DFT results

## trigonal GaAl2BP4 in P3m1, (0001) biaxial strain, ε = +1%
GGA-PBEsol results
elastic strain energy: 2.144 meV atom⁻¹
mean in-plane stress σ_∥ (positive = tensile): 1.959 GPa

## orthorhombic Si2CSn in Fmm2, (001) biaxial strain, ε = +1.2%
MS1 results
elastic strain energy: 3.266 meV atom⁻¹
mean in-plane stress σ_∥ (positive = tensile): 2.530 GPa